{"formula": "rhombohedral Pt4Ag", "sg": "No. 166", "case": "neutral Ag-site vacancy (V_Ag), 35-atom supercell, Ag-rich conditions", "xc": "vdW-DF2", "remark": "doubtful: it includes the strain energy of another functional's geometry", "formation energy [eV]": -0.7}
{"formula": "orthorhombic ordered Ga0.5Al0.5Sb", "sg": "No. 21", "case": "neutral Al-site vacancy (V_Al) (site 1 of 2), supercell size: 24 atoms, reference: pure elements", "xc": "HSE06", "remark": "doubtful: it includes the strain energy of another functional's geometry", "formation energy [eV]": 3.1}
{"formula": "hexagonal LiO (lithium peroxide)", "sg": "No. 187", "case": "neutral O-site vacancy (V_O), 48-atom supercell, O-rich conditions", "xc": "HSE06", "remark": "doubtful: it includes the strain energy of another functional's geometry", "formation energy [eV]": 0.0}
{"formula": "monoclinic In2Al2N3P", "sg": "No. 6", "case": "neutral In on the Al site (In_Al) (site 2 of 4), supercell size: 32 atoms, reference: pure elements", "xc": "LDA", "remark": "doubtful: it includes the strain energy of another functional's geometry", "formation energy [eV]": 2.7}
{"formula": "trigonal Y3CuAl3Ge2", "sg": "No. 157", "case": "neutral Y-site vacancy (V_Y), supercell size: 27 atoms, reference: pure elements", "xc": "LDA", "remark": "doubtful: it includes the strain energy of another functional's geometry", "formation energy [eV]": 3.5}
{"formula": "orthorhombic MnFe14Zn", "sg": "No. 65", "case": "neutral Fe-site vacancy (V_Fe) (site 1 of 6), supercell size: 32 atoms, reference: pure elements", "xc": "r2SCAN", "remark": "doubtful: the cell may not be fully relaxed", "formation energy [eV]": 1.7}
{"formula": "TiMn2S6", "case": "neutral Mn-site vacancy (V_Mn) in a sheet, supercell size: 27 atoms, reference: pure elements", "xc": "r2SCAN+rVV10", "remark": "doubtful: it includes the strain energy of another functional's geometry", "formation energy [eV]": 4.6}
{"formula": "cubic Cs2SeCl6 (cesium hexachloroselenate)", "sg": "No. 225", "case": "neutral Se self-interstitial (Se_i), supercell size: 36 atoms, reference: pure elements", "xc": "HSE06", "remark": "doubtful: it includes the strain energy of another functional's geometry", "formation energy [eV]": 1.6}
{"formula": "Ta4MoSe10", "sg": "Cm", "case": "neutral Ta vacancy (site 1 of 4), 45-atom cell, from the pure elements", "xc": "r2SCAN", "remark": "doubtful: it includes the strain energy of another functional's geometry", "formation energy [eV]": 4.5}
{"formula": "EuAgP", "sg": "P63/mmc", "case": "neutral Eu vacancy, 24-atom cell, from the pure elements", "xc": "r2SCAN", "formation energy [eV]": 3.1}
{"formula": "In6GaSb7", "sg": "P1", "case": "neutral Sb-on-In antisite (site 5 of 6), 28-atom cell, from the pure elements", "xc": "r2SCAN", "remark": "doubtful: it includes the strain energy of another functional's geometry", "formation energy [eV]": 1.7}
{"formula": "Au2Sn3", "sg": "P63/mmc", "case": "neutral Sn vacancy (4-fold site), 40-atom cell, Sn-rich", "xc": "WC", "remark": "doubtful: it includes the strain energy of another functional's geometry", "formation energy [eV]": 1.0}
{"formula": "monoclinic CsGaSe2", "sg": "No. 15", "case": "neutral Cs-site vacancy (V_Cs), supercell size: 32 atoms, reference: pure elements", "xc": "r2SCAN+D3(BJ)-ATM", "remark": "doubtful: it includes the strain energy of another functional's geometry", "formation energy [eV]": 4.2}
{"formula": "trigonal HfTiGe", "sg": "No. 157", "case": "neutral Ti-site vacancy (V_Ti), supercell size: 27 atoms, reference: pure elements", "xc": "PBEsol", "formation energy [eV]": 2.8}
{"formula": "hexagonal MgPt2Ga", "sg": "No. 194", "case": "neutral C interstitial defect (C_i), supercell size: 32 atoms, reference: pure elements", "xc": "HSE06", "remark": "doubtful: it includes the strain energy of another functional's geometry", "formation energy [eV]": 2.5}
{"formula": "cubic Ba4PbSn3O12", "sg": "No. 229", "case": "neutral Li interstitial defect (Li_i), supercell size: 40 atoms, reference: pure elements", "xc": "MS0", "remark": "doubtful: it includes the strain energy of another functional's geometry", "formation energy [eV]": -0.3}
{"formula": "Ta3NbTi2C6", "sg": "P3m1", "case": "neutral Ti vacancy (site 1 of 2), 48-atom cell, from the pure elements", "xc": "r2SCAN+SOC", "remark": "doubtful: it includes the strain energy of another functional's geometry", "formation energy [eV]": 6.6}
{"formula": "tetragonal Mg9In2Sn", "sg": "No. 123", "case": "neutral N interstitial defect (N_i), supercell size: 24 atoms, reference: pure elements", "xc": "OFR2", "remark": "doubtful: it includes the strain energy of another functional's geometry", "formation energy [eV]": -1.9}
{"formula": "hexagonal Nb4InSiC2", "sg": "No. 187", "case": "neutral Si-site vacancy (V_Si), supercell size: 32 atoms, reference: pure elements", "xc": "PBEsol", "formation energy [eV]": 2.2}
{"formula": "tetragonal BaIrPtGa2", "sg": "No. 129", "case": "neutral Pt on the Ir site (Pt_Ir), supercell size: 30 atoms, reference: pure elements", "xc": "MACE-MPA-0 (machine-learned potential)", "formation energy [eV]": -0.8}
{"formula": "monoclinic Ba2LuBiO6", "sg": "No. 12", "case": "neutral O-site vacancy (V_O) (4-fold site), supercell size: 30 atoms, reference: pure elements", "xc": "HSE06", "remark": "doubtful: it includes the strain energy of another functional's geometry", "formation energy [eV]": 2.5}
{"formula": "monoclinic TaNb7As3P5", "sg": "No. 5", "case": "neutral As-site vacancy (V_As) (next to 4 Nb and 2 Ta), supercell size: 32 atoms, reference: pure elements", "xc": "HSE06", "remark": "doubtful: it includes the strain energy of another functional's geometry", "formation energy [eV]": 4.3}
{"formula": "WMoSSe3", "case": "neutral Se-site vacancy (V_Se) (site 1 of 3) in a sheet, supercell size: 36 atoms, reference: pure elements", "xc": "PET-OMAD-S+D3(BJ) (machine-learned potential)", "formation energy [eV]": 2.7}
{"formula": "triclinic Pt3Cu7", "sg": "No. 2", "case": "neutral Cu-site vacancy (V_Cu) (site 1 of 4), 30-atom supercell, Pt-rich conditions", "xc": "HSE06", "remark": "doubtful: it includes the strain energy of another functional's geometry", "formation energy [eV]": 1.2}
{"formula": "tetragonal Ba2Au5Ge3", "sg": "No. 115", "case": "neutral Ba-site vacancy (V_Ba), supercell size: 30 atoms, reference: pure elements", "xc": "PET-MAD-S 1.6 (machine-learned potential)", "formation energy [eV]": 4.0}
{"formula": "tetragonal CsLiMgS2", "sg": "No. 119", "case": "neutral Cs self-interstitial (Cs_i), supercell size: 25 atoms, reference: pure elements", "xc": "HSE06", "remark": "doubtful: it includes the strain energy of another functional's geometry", "formation energy [eV]": 3.8}
{"formula": "Ag9In2Bi", "sg": "P4/mmm", "case": "neutral Ag vacancy (site 2 of 4), 24-atom cell, from the pure elements", "xc": "HSE06", "remark": "doubtful: it includes the strain energy of another functional's geometry", "formation energy [eV]": 0.7}
{"formula": "trigonal In5AlAs5Sb", "sg": "No. 156", "case": "neutral As-site vacancy (V_As) (site 5 of 5), supercell size: 36 atoms, reference: pure elements", "xc": "LDA", "remark": "doubtful: it includes the strain energy of another functional's geometry", "formation energy [eV]": 2.8}
{"formula": "orthorhombic Ba2Rh5Ge4", "sg": "No. 69", "case": "neutral N interstitial defect (N_i), supercell size: 33 atoms, reference: pure elements", "xc": "HSE06", "remark": "doubtful: it includes the strain energy of another functional's geometry", "formation energy [eV]": 0.5}
{"formula": "monoclinic Nb2Mo4IrAl", "sg": "No. 6", "case": "neutral Al-site vacancy (V_Al), supercell size: 32 atoms, reference: pure elements", "xc": "r2SCAN+SOC", "remark": "doubtful: it includes the strain energy of another functional's geometry", "formation energy [eV]": 3.9}
{"formula": "monoclinic TaW2MoAs6", "sg": "No. 8", "case": "neutral W-site vacancy (V_W) (8-fold site), supercell size: 30 atoms, reference: pure elements", "xc": "LDA", "remark": "doubtful: it includes the strain energy of another functional's geometry", "formation energy [eV]": 2.3}
{"formula": "tetragonal LaV2Si2C", "sg": "No. 123", "case": "neutral vanadium-site vacancy (v_V), supercell size: 24 atoms, reference: pure elements", "xc": "r2SCAN", "remark": "doubtful: the cells may be in different spin or electronic states, so their differences needn't come from the stated change", "formation energy [eV]": 3.5}